PBEsol+D3 run on antifluorite rubidium telluride finished: mean electron mass = 0.28 electron masses
DFT (PBEsol) run on hexagonal AsKZn (P-6m2, #187) finished: hole mass (harmonic mean over directions) = 0.155 m_e
SevenNet-l3i5 (machine-learned potential) run on tetragonal CHfN3Ti3 (P4mm, #99) finished: bulk modulus = 276 GPa
PET-MAD-S 1.6+D3(BJ) (machine-learned potential) run on trigonal MgSe2Zn (P3m1, #156) finished: shear modulus (Hill average) = 21.36 GPa, Young's modulus (Hill average) = 56.71 GPa, elastic constant C11 = 85.12 GPa, elastic constant C12 = 41.24 GPa, elastic constant C13 = 35.19 GPa, elastic constant C33 = 99.95 GPa